Calculated properties

Au1 Cu1 I6 Tl2 [I4/mmm] by DFT (PBEsol) → E_form -0.4 eV atom⁻¹
Ba2 Sc1 Se4 [I4/mmm] by DFT (r2SCAN) → E_form -2.0 eV atom⁻¹
Ru1 Y1 [P63/mmc] by DFT (r2SCAN) → E_form -0.3 eV atom⁻¹
Cs2 Cu1 F6 Rh1 [Fm-3m] by hybrid DFT (HSE06) → E_form -2.2 eV atom⁻¹
ordered MoVS1.5Te2.5 [P3m1] by DFT-LDA (remark: doubtful: it includes the strain energy of another functional's geometry) → E_form -0.5 eV atom⁻¹
Gd3 O1 Zn1 [R-3m] by SevenNet-0 (machine-learned potential) → E_form -1.3 eV atom⁻¹
C1 Hf1 Mo1 N1 [P3m1] by r2SCAN+rVV10 (remark: doubtful: it includes the strain energy of another functional's geometry) → E_form -0.6 eV atom⁻¹
Al4 Cu2 Ir1 [Cmmm] by BEEF-vdW → E_form -0.4 eV atom⁻¹
Co3 Cu1 Ta2 [R-3m] by PET-OMat-S (machine-learned potential) → E_form -0.1 eV atom⁻¹
SnCd4SeTe4 [I4/mmm] by PET-MAD-S 1.6 (machine-learned potential) → E_form -0.4 eV atom⁻¹
NbVI6 [P-31m] by DFT-LDA (remark: doubtful: it includes the strain energy of another functional's geometry) → E_form -0.8 eV atom⁻¹
Al5 Co2 Pt2 Rh1 [P4/mmm] by optB88-vdW → E_form -0.8 eV atom⁻¹
Ge3 Si2 Y2 [C2/m] by PET-OMat-S (machine-learned potential) → E_form -0.4 eV atom⁻¹
Ag2 Li1 P1 Se4 [I-4] by DFT (PBEsol) → E_form -0.3 eV atom⁻¹
C4 F2 In1 O2 [P-1] by SOGGA (remark: doubtful: it includes the strain energy of another functional's geometry) → E_form -0.8 eV atom⁻¹
Ge2 Pt3 Si2 Zr1 [Pm] by hybrid DFT (HSE06) (remark: doubtful: it includes the strain energy of another functional's geometry) → E_form -0.6 eV atom⁻¹
ordered Mg0.5Hg0.5SnO3 [R3] by DFT (PBEsol) → E_form -1.7 eV atom⁻¹
Zr3Rh2PdAl3 [P-62m] by TPSS (remark: doubtful: it includes the strain energy of another functional's geometry) → E_form -0.8 eV atom⁻¹
NbMo2Se4Te2 [P3m1] by TM (remark: doubtful: it includes the strain energy of another functional's geometry) → E_form -0.6 eV atom⁻¹
Co1 Si2 Sn2 [C2/m] by TM (remark: doubtful: it includes the strain energy of another functional's geometry) → E_form 0.0 eV atom⁻¹
ordered Mg0.25Hg0.75Se0.25Te0.75 [R3m] by DFT (r2SCAN) → E_form -0.5 eV atom⁻¹
Ba1 La2 Pt1 [R-3m] by vdW-DF-cx → E_form -0.5 eV atom⁻¹
Cs2BaO2 [P-1] by TPSS (remark: doubtful: it includes the strain energy of another functional's geometry) → E_form -1.6 eV atom⁻¹
PdCo4 [I4/m] by DFT (PBEsol) → E_form 0.1 eV atom⁻¹